{"compound": "oxygen-vacancy–fluorine complex near the amorphous SiO2/amorphous InGaZnO4 interface (model no. 2)", "system": "at a depth of 3.2 Å in amorphous InGaZnO4 from interface 1", "method": "r2SCAN meta-GGA", "remark": "one site in one model; a nearby site is lower; a lower state of another sort isn't counted; a lower structure may be missing; includes a wider rearrangement of the stack; not checked against measurements", "binding energy (positive if bound) relative to interstitial F 7.0 Å into the amorphous InGaZnO4 (Fermi level at the VBM of amorphous InGaZnO4) [eV]": 3.41}
{"compound": "W substituting for Al at the Σ7 (321)[-111] symmetric tilt grain boundary in CsCl-type NiAl", "system": "1.09 solute atoms per nm²", "method": "RPBE", "remark": "not checked against measurements", "segregation energy from the same sort of site in bulk NiAl (negative if bound) (most stable site) [eV]": -0.31}
{"compound": "non-crystalline In-Ga oxide of metal composition In:Ga = 1:2", "system": "Ga atom (neighbours O at 1.84, 1.88, 1.95 and 1.97 Å; H at 1.80 Å; nearest metal Ga at 2.76 Å; 1.8 Å from the defect) at interstitial H (charge -1; as H on metal; nearest metals Ga at 1.8 Å, In at 2.0 Å, In at 2.1 Å, Ga at 3.0 Å and Ga at 3.6 Å)", "method": "r2SCAN meta-GGA", "remark": "such values missed their lab check; a learned potential made the glass; usually not the lowest form at this charge", "quadrupole coupling C_Q of ⁷¹Ga [MHz]": -18.1, "field-gradient asymmetry η": 0.41}
{"compound": "monoclinic HfO2", "system": "(La(Hf) + Cu(i)) complex, spin-1/2 center with charge +1 and roughly C1 symmetry", "method": "r2SCAN on HSE06 geometries", "net spin on all the Cu atoms [electrons]": 0.56, "net spin on all the Hf atoms [electrons]": -0.01, "net spin on all the La atoms [electrons]": 0.00, "net spin on all the O atoms [electrons]": 0.45}
{"compound": "SiH4(ads) on NiSi2(111) (Si-term., 1.7 PF3/nm² preadsorbed)", "system": "slab cell with a surface area of 1.15 nm²", "method": "r2SCAN+rVV10//rev-vdW-DF2", "remark": "the same calculation in rev-vdW-DF2 missed its lab check on clean surfaces", "adsorption energy (negative if bound) [eV]": -0.23, "change in adsorption energy from the clean surface (positive if weaker) [eV]": -0.02}
{"compound": "(110)-oriented aluminum with 8.9 × 10¹⁴ fluorine atoms/cm² added to its bare surface", "system": "recoil ejection of AlF from the surface, kick along the outward normal to the group AlF as a whole, which has 4 Al-F and 1 Al-Al bonds to the surface and whose Al lies 1.43 Å below the highest atom, 0.90 nm² cell at 0 K, one trajectory after a recoil of 11.63 eV", "method": "r2SCAN molecular dynamics", "rise of the AlF (at 83.23 fs) [Å]": 3.51, "rise of the AlF (at 106.87 fs) [Å]": 4.04, "rise of the AlF (at 136.94 fs) [Å]": 4.54, "rise of the AlF (at 190.98 fs) [Å]": 5.02, "rise of the AlF (at 262.85 fs) [Å]": 5.51}
{"compound": "Al4Sb3As", "space_group": "P-43m", "system": "Mg(i), ordered phase of the alloy", "method": "r2SCAN+rVV10 with HSE06 band edges", "remark": "a lower state may be missing; the guest may have taken a host atom's site; spin-orbit coupling matters here, and is left out", "transition level above valence band (+2/0) [eV]": 0.95, "transition level below conduction band (+2/0) [eV]": 0.48}
{"compound": "dissociation of adsorbed CH3CH(CH3)OH into adsorbed CH3CH(CH2)OH and H on Ir(111) at an EtCp precoverage of 1.9 nm⁻²", "system": "slab cell with a surface area of 1.61 nm²", "method": "harmonic transition-state theory on optB88-vdW//rev-vdW-DF2", "remark": "the same calculation in rev-vdW-DF2 missed its lab check on clean surfaces' barriers; any barrier to entering the layer is left out; may be too fast, as any rise to the separated fragments isn't counted", "log10 of the reaction probability per collision from the gas (300 °C, if the layer doesn't block it)": -4.9}
{"compound": "amorphous Ga2O3", "system": "O atom (bonded to 3 Ga at 1.84 to 2.00 Å) (the 3rd highest in coupling of 3 such), defect-free, quenched sample 6", "method": "r2SCAN with semicore states", "remark": "such values missed their lab check; a learned potential made the glass", "quadrupole coupling C_Q of ¹⁷O [MHz]": 5.12}
{"compound": "Ge(110) surface with each topmost Ge atom bonded to one H atom", "system": "etch step (*Ge)(*GeH)2GeF + HF(g) → (*GeH)2GeF2 + *GeH (HF breaking the Ge-Ge back bond), A_cell = 1.36 nm²", "method": "HSE06-D3(BJ)//r2SCAN+rVV10 with a ωB97M-V cluster correction", "remark": "r2SCAN+rVV10 missed its lab check on barriers", "activation barrier (from the adsorbed state) [eV]": 1.95, "transition-state energy (relative to the separated reactants) [eV]": 1.57, "reverse barrier [eV]": 1.59}
{"compound": "[RhCl(CO)2]2 + CH3CH2OH thermal ALD of Rh on an Rh(111) substrate", "system": "doses: 10 Pa for 2 s then 100 Pa for 10 s, with 5 s purges", "method": "a mean-field microkinetic model on RPBE//rev-vdW-DF2 (worse than guessing on published processes)", "remark": "this model missed its lab check; the model has no sink for the precursor's carbon, so any that stays limits growth; no growth of Rh; that may be false, as this functional puts deposition too far uphill", "net Rh growth per cycle (100 °C) [atoms/nm²]": 0.00}
{"compound": "magnesium zinc selenide MgZn3Se4", "space_group": "P-43m", "system": "H(i), ordered phase of the alloy", "method": "r2SCAN with HSE06 band edges", "remark": "a lower state may be missing", "highest stable charge [e]": 1, "lowest stable charge [e]": -1}
{"compound": "non-crystalline Ga-Zn oxide of metal composition Ga:Zn = 2:1", "system": "Ga atom (neighbours O at 1.83, 1.86, 1.87 and 1.88 Å; nearest metal Zn at 3.02 Å; 4.62 Å from the defect) at an O vacancy (charge +1; the missing O was bonded to 2 Ga and 1 Zn; nearest metals Ga at 1.9 Å, Zn at 2.5 Å, Zn at 2.9 Å, Ga at 3.2 Å and Ga at 3.5 Å)", "method": "LAK on r2SCAN geometries", "remark": "a learned potential made the glass; this form is never the stable one in HSE06", "net s spin on the atom (in its PAW sphere) [electrons]": 0.012, "net p spin on the atom (in its PAW sphere) [electrons]": 0.011, "net d spin on the atom (in its PAW sphere) [electrons]": 0.001}
{"compound": "alpha-quartz SiO2", "space_group": "P3221", "system": "Al on Si's site next to Zr on Si's site, charge 0, C1 symmetry, local vibrational mode: the only one, mostly of atoms other than the defect's Al, in a phonon gap", "method": "r2SCAN meta-GGA", "remark": "its lab check passed, but had no case like this", "isotope shift of the harmonic wavenumber (¹⁸O in place of ¹⁶O at an O 1.75 Å from the defect's Al) [cm-1]": -36.3}
{"compound": "low-k organosilicate glass (SiCOH) with a 1:3 CH3:Si ratio (Si30C10O55H30 supercell)", "system": "reaction Si-CH3 + CH3OH → Si-OCH3 + CH4 of one molecule with one Si-CH3 bond, chosen typical bond 1.83 Å, attacked Si first shell O at 1.61, 1.63, 1.65 Å plus C at 1.83 Å, leaving C 3×H + 1×Si inclined 110°, 111°, 112° to the bond", "method": "r2SCAN+rVV10", "remark": "this method missed its lab check on reaction energies; the glass is a bond-switching model", "free energy of reaction (each gas at 1 bar, with the by-product removed to the gas, 25 °C) [eV]": -1.18, "free energy of reaction (each gas at 1 bar, with the by-product removed to the gas, 400 °C) [eV]": -1.09, "free energy of reaction (each gas at 1 bar, with the by-product removed to the gas, 900 °C) [eV]": -0.96}
{"compound": "cubic diamond (C)", "system": "(B(C) + N(C)) complex, charge -1, spin 1/2, about Cs symmetry, nucleus: C with 4 C at 1.48 to 1.55 Å, 1.48 Å from the atom with the most spin, mean of 2 alike", "method": "DD-PBE0 on HSE06 geometries", "isotropic ¹³C hyperfine coupling a [MHz]": -21.3, "axial ¹³C hyperfine coupling b (A∥ = a + 2b) [MHz]": 0.89, "net spin on the atom (in its Voronoi cell) [electrons]": -0.001}